Computed values

* BaSc2Si2 (No. 99): PET-OMAD-S+D3(BJ) (machine-learned potential) V/N 31.3 Å³ per atom
* Cd3Cr2O7 (No. 63): PBE+U largest on-site spin moment 2.170 μB
* Ga3In2Sc3 (No. 187): SCAN density of states N(E) averaged over approximately E_F ± 0.2 eV 0.691 states/eV per atom
* HfTi8 (Amm2), +2% biaxial strain in the (001) plane, other dimensions held: PET-MAD-S 1.6 (machine-learned potential) energy relative to the unstrained structure 10.98 meV per atom, ⟨σ_∥⟩ (tension positive) 4.822 GPa
* Cu2Mn2AsPb (P4mm): SevenNet-l3i5 (machine-learned potential) lowest zone-centre optic mode frequency (negative when imaginary) 67.26 cm⁻¹
* Co2CuTa (No. 156): PBE theoretical E_g 0.00 eV
* baddeleyite (O2Zr), -1% uniaxial strain along [001]: PBE electron effective mass 1.39 mₑ
* CdMgO6Zn4 (No. 8), -1.6% uniaxial strain along [010]: PBE harmonic mean of the directional hole effective masses 0.491 mₑ, energy relative to the unstrained structure 1.135 meV per atom, uniaxial stress (tension positive) -1.751 GPa
* Ge3Si2Sn (No. 156): GFN1-xTB (tight binding) Hill shear modulus 31.59 GPa, Young's modulus (Voigt–Reuss–Hill average) 82.26 GPa, elastic tensor component C11 114.8 GPa, elastic tensor component C12 47.30 GPa, elastic tensor component C13 42.38 GPa, elastic tensor component C33 130.6 GPa
* MoS8W3 (No. 187), +0.75% biaxial strain in the (0001) plane: PBE+D3(BJ) V/N 17.6 Å³ per atom
* C2MnN2S2, two-dimensional crystal: LDA (remark: doubtful) density of states N(E) averaged over approximately E_F ± 0.2 eV 0.190 states/eV per atom, near-E_F spin polarization -97.79 %
* CdMg2O6Zn3 (No. 156): PBEsol electron effective mass 0.21 mₑ
* Ge4Pb3Si (No. 215): PET-MAD-S 1.6 (machine-learned potential) V/N 29.2 Å³ per atom
* BiCl6LiTl2 (No. 123): PBE enthalpy of formation -1.26 eV atom⁻¹
* rock-salt GeC (Fm-3m): PET-MAD-S 1.6 (machine-learned potential) (remark: doubtful: it includes the strain energy of another functional's geometry) E − E(P63/mmc) 472.9 meV per atom
* HgMg3O4 (No. 65): PBE+D3(BJ) lowest zone-centre optic mode frequency (negative when imaginary) 111.0 cm⁻¹
* Pt3S6Se2Ta (No. 10), -2% biaxial strain in the (100) plane: PBE+D3(BJ) energy relative to the unstrained structure 6.700 meV per atom, ⟨σ_∥⟩ (tension positive) -2.707 GPa
* KMgYN2 (P-4m2), at 1 GPa: HSE06@PBE theoretical E_g 2.13 eV
* GaGe2SbTe5 (No. 156), +0.75% biaxial strain in the (0001) plane: rVV10 (remark: doubtful) density of states N(E) averaged over approximately E_F ± 0.2 eV 0.307 states/eV per atom
* AlB2-type ZrB2 (P6/mmm), +2.4% uniaxial strain along [11-20]: PET-OMat-S (machine-learned potential) energy relative to the unstrained structure 8.440 meV per atom, uniaxial stress (tension positive) 10.73 GPa
* InOCl, sheet: HSE06 EA 4.44 eV
* C7GeSi4 (No. 174), +1.5% shear strain between [11-20] and [1-100]: PBE+D3 (remark: doubtful: the gap is so narrow that the bands may be inverted) harmonic mean of the directional hole effective masses 0.135 mₑ
* MgZnF4 (Cmmm): LDA (remark: without LO-TO splitting) maximum zone-center phonon frequency (no LO-TO splitting) 535 cm⁻¹
* Bi3SbSe6, two-dimensional crystal: PBE (remark: doubtful) EA 5.12 eV